First-principles data

formula & space group & functional & result \\
\hline
BaFePuO6 (barium iron plutonium oxide) & P-31c & r2SCAN+U & spontaneous magnetization 0.49 T \\
Rb2U3Se8 (rubidium uranium selenide) & C2/m & r2SCAN+rVV10 & spontaneous magnetization 0.050 T \\
Rb2NaZrCl6 (rubidium sodium zirconium chloride) & Fm-3m & r2SCAN+rVV10 & spontaneous magnetization 0.042 T \\
Cu2Ti3SbP6O24 & R3 & r2SCAN+U & spontaneous magnetization 0.026 T \\
GdY(PO4)2 & I-4m2 & r2SCAN & spontaneous magnetization 0.56 T \\
Cu2TaF8 (copper tantalum fluoride) & P-3m1 & r2SCAN & spontaneous magnetization 0.081 T; spin polarisation at the Fermi level -100 % \\
Sc3SiSe & P21/m & r2SCAN & spontaneous magnetization 0.057 T; spin polarisation at the Fermi level -32 % \\
Li4Cr3Ti5O16 (lithium chromium titanium oxide) & Cm & r2SCAN+U & spontaneous magnetization 0.042 T \\